With r²SCAN+rVV10, we obtain for Zn$_3$MnTe$_4$ in P-43m a B$_0$ of 49 GPa.
With r2SCAN, we obtain for Ba$_4$CdIn in P4/mmm a saturation magnetization of 0.012 T and a DOS spin polarization at E$_F$ of -3 %.